Simulation summary

PBEsol gives SnCsF2Br [Cm] (+1.5% strain along [010], no Poisson relaxation) a lowest optical phonon frequency at Γ (imaginary shown as negative) of 45.13 1/cm, a one-third of the trace of the high-frequency dielectric tensor of 3.232 and a zero-frequency electronic refractive index (directional average) of 1.798.
PET-MAD-S 1.6 (machine-learned potential) predicts that Ga2In2NSb3 [P3m1] has a lowest optical phonon frequency at Γ (imaginary shown as negative) of -133.2 1/cm.
PBEsol predicts that MnAgF6 [R-3] (remark: doubtful) has a lowest optical phonon frequency at Γ (imaginary shown as negative) of 65.89 1/cm.
PBEsol gives Co4RhTi [F-43m] a lowest optical phonon frequency at Γ (imaginary shown as negative) of 112.0 1/cm.
PBEsol gives zircon-type lutetium orthovanadate [I41/amd] (+2% strain along [110], no Poisson relaxation) a lowest optical phonon frequency at Γ (imaginary shown as negative) of 102.0 1/cm, a one-third of the trace of the high-frequency dielectric tensor of 4.441 and a zero-frequency electronic refractive index (directional average) of 2.107.
PET-OMat-S (machine-learned potential) predicts that Ag2CdGeS2Te2 [Fmm2] has a lowest optical phonon frequency at Γ (imaginary shown as negative) of 21.30 1/cm.
rev-vdW-DF2 gives tetraarsenic triselenide [R-3m] (uniaxial strain ε = +1.5% along [1-100]) a lowest optical phonon frequency at Γ (imaginary shown as negative) of 36.34 1/cm.
SevenNet-0+D3(BJ) (machine-learned potential) predicts that CdNaRbSe2 [I-4m2] has a lowest optical phonon frequency at Γ (imaginary shown as negative) of 44.01 1/cm.
PBEsol predicts that Sc2O2S [C2/c] has a lowest optical phonon frequency at Γ (imaginary shown as negative) of 93.86 1/cm, a one-third of the trace of the high-frequency dielectric tensor of 6.649 and a zero-frequency electronic refractive index (directional average) of 2.579.
HSE06 gives ordered Lu3Al0.5Ga0.5N [Fm-3m] a lowest optical phonon frequency at Γ (imaginary shown as negative) of 39.14 1/cm.
PET-OMat-S+D3(BJ) (machine-learned potential) gives Zn2CdSe2Te [P3m1] a lowest optical phonon frequency at Γ (imaginary shown as negative) of 27.25 1/cm.
r2SCAN predicts that YLiS2 [I41/amd] has a lowest optical phonon frequency at Γ (imaginary shown as negative) of 108.3 1/cm.
rVV10 gives ordered Zr0.5Ti0.5Te2 [P2/m] (uniaxial strain ε = -3% along [001]) a lowest optical phonon frequency at Γ (imaginary shown as negative) of 75.42 1/cm.
PBEsol predicts that LiNO2 [Imm2] has a lowest optical phonon frequency at Γ (imaginary shown as negative) of 130.5 1/cm.
PET-OMat-S (machine-learned potential) gives Ta2Ti2C3 [C2/m] (fixed Cr2Ta2C3 cell) a lowest optical phonon frequency at Γ (imaginary shown as negative) of 148.1 1/cm.
EAM (force field) gives Al3Au5CuZr3 [Imm2] a lowest optical phonon frequency at Γ (imaginary shown as negative) of 27.90 1/cm.